{"compound": "amorphous InGaZnO4 (cooled at 3 K/ps)", "system": "Ga atom (bonded to 4 O; 2.43 Å from the defect) at an O vacancy holding one H (charge -1; as H on metal; the missing O was bonded to 3 Ga; nearest metals Ga at 1.9 Å, Ga at 2.4 Å, Ga at 2.5 Å, Ga at 2.7 Å and Zn at 3.4 Å)", "method": "r2SCAN meta-GGA", "remark": "such values missed their lab check; a learned potential made the glass; it may ionize in a larger cell; metals trap two of the electrons, and in HSE06 such forms are almost never as stable as charge +1", "quadrupole coupling C_Q of ⁷¹Ga [MHz]": 17.9, "field-gradient asymmetry η": 0.84}